Within transition-state theory on r2SCAN+rVV10, a single Si adatom on a WSe<sub>2</sub> monolayer (remark: this method missed its lab check on barriers; assumes that the spin changes freely along the path) is found to have a single-path hopping rate in the most favourable direction at 25 °C of 310000 s⁻¹, a single-path hopping rate in the most favourable direction at 100 °C of 6.1e+06 s⁻¹, a single-path hopping rate in the most favourable direction at 250 °C of 1.8e+08 s⁻¹ and a single-path hopping rate in the most favourable direction at 400 °C of 1.2e+09 s⁻¹.